crystal; space group; method; remark; net spin moment [μB per atom]
Ba2HfMnO6; P4/mmm, No. 123; HSEsol; not the ground state; 0.31